First-principles data

CoNiAs (space group Amm2, No. 38)
functional: r²SCAN
net magnetic moment: 0.00 μB per atom

Ag3Cl4F (space group Cc)
functional: r2SCAN+rVV10
mean electron effective mass: 8.30 electron masses